Q: What does r2SCAN+U fit to orders give for rhombohedral TcMnO₃ (space group R3c, No. 161)?
A: The mean-field Néel temperature T_N from energy mapping is 657 K.